- In3P2Sb (I4/mmm, #139), under an applied pressure of 1 GPa: HISS electronic density of states near the Fermi level (within about 0.2 eV) 0.361 states/eV per atom
- CoPdB2 (Pmc2_1, #26): DFT-PBEsol electronic density of states near the Fermi level (within about 0.2 eV) 0.568 states/eV per atom, modulus of rigidity (Hill average) 90.60 GPa, E_VRH 243.6 GPa, ν (Hill average) 0.344, longitudinal sound velocity v_l (polycrystalline) 6.628 km/s, polycrystalline shear wave velocity 3.229 km/s
- TaMoNiAl (F-43m), -0.75% uniaxial strain along [001]: DFT-PBEsol electronic density of states near the Fermi level (within about 0.2 eV) 0.501 states/eV per atom, average Fermi velocity 2.404 10⁵ m/s, E_strain 0.503 meV atom⁻¹, applied uniaxial stress (σ > 0 for tension) -1.424 GPa
- SrAuSn3 (I4mm, #107): DFT-PBEsol electronic density of states near the Fermi level (within about 0.2 eV) 0.303 states/eV per atom